Simulation summary

The 193Ir Mössbauer effect in Al11 Ir1 La1 in C2/m was studied in r²SCAN, where its Ir isomer shift δ (vs. Ir metal) equals 0.27 mm/s. The 193Ir Mössbauer effect in Cu1 Ga1 Ir1 in P-6m2 was studied in r²SCAN, where its Ir isomer shift δ (vs. Ir metal) equals -0.96 mm/s. Within r2SCAN+rVV10, the 193Ir Mössbauer effect in Br1 Ir1 Te2 in R3m is found to have an Ir isomer shift δ (vs. Ir metal) of -0.37 mm/s.